compound & symmetry & functional & incompressibility [GPa] & measured \\
\hline
In4GaN5 & I4/m & GFN1-xTB (tight binding) & 118 & - \\
Zr2NbGe2 & P4/mbm & PBEsol & 154 & - \\
PdNi$_2$InSb & P3m1 & PET-OMat-S (machine-learned potential) & 119 & - \\
LuInSe$_2$ & R$\bar{3}$m & r2SCAN & 42 & - \\
L12 TiPd3 & Pm-3m & r2SCAN & 199 & - \\
AlB$_3$N$_4$ & Cm & r2SCAN+rVV10 & 209 & - \\
Li & Fm-3m & WC & 13 & Li (bcc, Im-3m): bulk modulus = 11.6 GPa (298 K) \\
Sc$_2$RuAu & Fm$\bar{3}$m & PET-MAD-S 1.6 (machine-learned potential) & 134 & - \\
Ta$_2$Al$_3$Ti$_2$ & R$\bar{3}$m & rVV10 & 132 & - \\
SrZrTeO$_6$ & P312 & SevenNet-l3i5 (machine-learned potential) & 84 & - \\
HfCoIn$_5$ & P4/mmm & PET-OMat-S (machine-learned potential) & 77 & - \\
Mn2SbBi & R-3m & PET-OMat-S (machine-learned potential) & 63 & - \\